First-principles data

optB88-vdW//rev-vdW-DF2 predicts that cyclo[C(C)CHCHCHCH] adsorbed on Rh(100) (remark: the same calculation in rev-vdW-DF2 missed its lab check) has a formation energy (against CH4(g) and H2(g)) of 5.24 eV.

r2SCAN ΔSCF predicts that Be on Al's site next to O on N's site in wurtzite AlN in P63mc (charge 0, atom: Be with 3 N at 1.72 Å, part of the defect) (remark: such values missed their lab check, which had only other elements; functionals differ on Be's initial-state shifts) has an initial-state part of the Be 1s shift (relative to Be on Al's site at charge -1) of 0.55 eV and a final-state (screening) part of the Be 1s shift (relative to Be on Al's site at charge -1) of 0.34 eV.

r2SCAN+rVV10 gives titanium-doped ZrO2 in the polar Pca2_1 phase, Ti on 12.5% of cation sites ((111) film at +2% biaxial strain, one quasi-random Zr28Ti4O64 cell, uniform polarization reversal with oxygen crossing the cation planes, through Pbcm) (remark: this method missed its lab check; the polar phase is strongly distorted; real films switch at far lower fields) an intrinsic coercive field from the path's steepest slope (forward) of 11.8 MV/cm and an intrinsic coercive field from the path's steepest slope (backward) of 12.4 MV/cm.

DFT-PBEsol predicts that the band of the bend of SiH bonded to three Si (4 modes per cell) beside the reacting site before the step SiH3CH3(g) → SiH3* + CH3* (at two bonded surface atoms (bare Si and bare Si)) on otherwise hydrogen-covered silicon (110) face (1.3 nm² cell) (remark: not checked against measurements) has an infrared intensity (per cell, field normal to the surface) of 1.3 km/mol.

PBEsol on HSE06 geometries gives In-site Zn next to O-site N in bixbyite In2O3 (charge +3, spin 1/2, on the In site with 6 O at a mean 2.19 Å, about C1 symmetry, nucleus: In with 6 O at 2.11 to 2.29 Å, 3.1 Å from the atom with the most spin) a quadrupole coupling eQVzz/h of ¹¹⁵In of 197 MHz and a net spin on the atom (in its Voronoi cell) of 0.010 electrons.

harmonic transition-state theory on rev-vdW-DF2 gives Hf(NH)Br4(ad) → Hf(HBr)NBr3(ad) on HfN(100) (Hf/N-terminated) (remark: this method missed its lab check on barriers; no saddle was found on the path) a log10 of the forward rate constant in s⁻¹ (200 °C) of -9.1, a log10 of the forward rate constant in s⁻¹ (300 °C) of -5.0 and a log10 of the forward rate constant in s⁻¹ (400 °C) of -2.1.

LC-ωPBE-D3(BJ)/SMD//B3LYP-D4 predicts that the aqueous cleavage of the Ga-O bond of Ga(OH)2(H2O)-OZn(OH)(H2O)2 (a cluster model of an oxide of In, Ga, Zn or Sn, such as IGZO or ITO) by HF with H3O⁺ (3 further explicit waters, etchant at 1 mol/L, its parts already together, a path on which the metal first binds the new group) (remark: this method missed its lab check; includes the metal's uptake of water; the metal may hold too few waters; forms with a further bridge, which can be much lower, were left out) has a Gibbs energy of the reactant complex relative to the separated reactants (25 °C) of -74.0 kJ/mol, a Gibbs energy of the first transition state relative to the separated reactants (Ga-F forms, 25 °C) of -42.0 kJ/mol and a Gibbs energy of the second transition state relative to the separated reactants (Ga-O breaks and 2 H transfers, 25 °C) of -38.3 kJ/mol.

PBE0-D3(BJ)/SMD//B3LYP-D4 gives the aqueous cleavage of the In-O bond of In(OH)2(H2O)-OSn(OH)3 (a cluster model of an oxide of In, Ga, Zn or Sn, such as IGZO or ITO) by HF2⁻ (3 further explicit waters, etchant at 1 mol/L, a path on which the metal first binds the new group) (remark: this method missed its lab check; includes the metal's uptake of water; the metal may hold too few waters; forms with a further bridge, which can be much lower, were left out) a Gibbs energy of the reactant complex relative to the separated reactants (25 °C) of -78.1 kJ/mol, a Gibbs energy of the first transition state relative to the separated reactants (In-F forms and H transfer, 25 °C) of -57.8 kJ/mol, a Gibbs energy of the first intermediate relative to the separated reactants (with the bond whole and a new group other than water on the metal, 25 °C) of -98.6 kJ/mol, a Gibbs energy of the second transition state relative to the separated reactants (In-F forms and In-O breaks, 25 °C) of -61.7 kJ/mol, a Gibbs energy of the second intermediate relative to the separated reactants (with the bond whole and a new group other than water on the metal, 25 °C) of -121.7 kJ/mol and a Gibbs energy of the third transition state relative to the separated reactants (In-O breaks, 25 °C) of -73.5 kJ/mol.

DFT-r2SCAN predicts that Zr-site La next to Zr-site Ge in baddeleyite (ZrO2) (in its lowest form at each charge) (remark: not checked against measurements) has a lowest principal value of the elastic dipole (positive if it expands the crystal) (charge -1, Fermi level at the valence band top) of 0.1 eV, a middle principal value of the elastic dipole (positive if it expands the crystal) (charge -1, Fermi level at the valence band top) of 9.7 eV and a highest principal value of the elastic dipole (positive if it expands the crystal) (charge -1, Fermi level at the valence band top) of 21.9 eV.

rev-vdW-DF2 on r2SCAN+rVV10 geometries predicts that one Ar atom in MgAl2O4 (amorphous) (at one cell's bottleneck, in a ring of 4 Al, 1 Mg and 5 O atoms, centred 1.29 Å from the nearest atom of the undisturbed glass, closest contact Ar to Al 2.23 Å) (remark: not checked against measurements; a learned potential made the glass; bonds of the glass change; a lower path may be missing) has a barrier to permeation (highest point of the easiest path through the glass, relative to the free gas) of 5.52 eV and a barrier to diffusion (highest point of the easiest path through the glass, relative to the lowest site) of 3.61 eV.

r2SCAN molecular dynamics predicts that one impact of a neutral 25 eV Ar atom on fluorinated monoclinic HfO2(-111) with 18.3 × 10¹⁴ F atoms/cm² (incident at 30° from the normal, on a line that passes 1.72 Å from F 1.0 Å above the top and 1.09 Å from Hf 0.5 Å below the top, slab at 0 K) (remark: one trajectory, not a mean) has a greatest depth of the Ar (below the host's highest atom, negative above it) of -1.04 Å, a closest approach of the projectile to any F atom of 1.72 Å, a closest approach of the projectile to any Hf atom of 1.88 Å, a closest approach of the projectile to any O atom of 2.16 Å, a greatest recoil energy of any of the slab's O atoms of 0.72 eV and a greatest recoil energy of any of the slab's Hf atoms of 1.59 eV.

PBEsol on HSE06 geometries gives Ga on Ti's site next to a vacancy of O in rutile TiO2 in P42/mnm (charge 0, spin 1/2, about C1 symmetry, nucleus: Ti with 6 O at 1.84 to 2.06 Å, 2.82 Å from the atom with the most spin) (remark: hardly checked against measurements for such a metal; the defect's images may have set the spin's place; the orbital term is left out, and may be large) an axial ⁴⁷Ti hyperfine coupling b (A∥ = a + 2b) of -1.65 MHz.

DFT (LDA) predicts that BaZrO3 perovskite (2 Y_Zr + 1 O vacancy per 8 f.u.) (lowest arrangement found, stress-free, space group Pmm2, pseudocubic axes a ≤ b ≤ c) (remark: not checked against measurements; includes local shifts around the defects) has a mean polar displacement of Zr along a of 0.000 Å, a mean polar displacement of Zr along b of 0.028 Å and a mean polar displacement of Zr along c of 0.000 Å.

PBEsol on HSE06 geometries gives Mn on Ga's site next to interstitial N in wurtzite GaN in P63mc (charge 0, spin 5/2, about C1 symmetry, nucleus: Ga with 4 N at 1.93 to 1.96 Å, 3.1 Å from the atom with the most spin) (remark: a state with opposed spins is lower; not HSE06's ground state; the isotropic part lacks core polarization) an isotropic ⁶⁹Ga hyperfine coupling a of 13.2 MHz and an axial ⁶⁹Ga hyperfine coupling b (A∥ = a + 2b) of 0.87 MHz.

r2SCAN ΔSCF on r2SCAN+rVV10 geometries gives an O atom (in CH3O; bonded to C, and to 2 Y of the surface) of reacted MeOH (split into CH3O (on Y) and H (on O)) on clean bixbyite Y2O3(111) surface (coverage 0.52 per nm²) (remark: its lab check passed, but had no case like this; other products may be lower) a core-level O 1s binding energy (from the vacuum level of the adsorbate-free surface, calibrated to one measured line) of 535.61 eV, a core-level O 1s binding-energy shift (relative to the substrate's own line) of 1.80 eV, an initial-state part of the O 1s shift (relative to the substrate's own line) of 0.76 eV and a final-state (screening) part of the O 1s shift (relative to the substrate's own line) of 1.04 eV.

r2SCAN+rVV10 predicts that the short-circuited IrO2(101)/wz-AlN(0001)/IrO2(101) heterostructure with each electrode terminated by its O plane (8 cation planes thick, rutile IrO2 strained to fit the film, single domain, polarized from bottom to top, with one N vacancy in the outermost layer at the bottom interface, one per 50 Å², neutral cell) (remark: not checked against measurements; an electrode reconstructed) has a vacancy formation energy (relative to N2 at 0 K, uncorrected) of 0.12 eV, a number of electrons that the defect gives the bottom electrode's own atoms (Bader) of 0.63 and a number of electrons that the defect gives the top electrode's own atoms (Bader) of 0.03.